Simulation summary

Calculations on Ti4Mn (I4/m) (on the lattice of Ti4Mo) with HSE yield a theoretical energy band gap of 0.0 eV. Calculations on hexagonal CdS (-0.75% uniaxial strain along [1-100]) with HSE yield a theoretical energy band gap of 2.2 eV. In the lab, unstrained CdS (wurtzite, P63mc) shows a band gap of 2.5 eV. With sX-LDA, we obtain for BaHBrCl (Pm, no. 6) a theoretical energy band gap of 5.7 eV. With GGA-PBEsol, we obtain for Ba₂B₂S₅ (P1, no. 1) a theoretical energy band gap of 2.5 eV.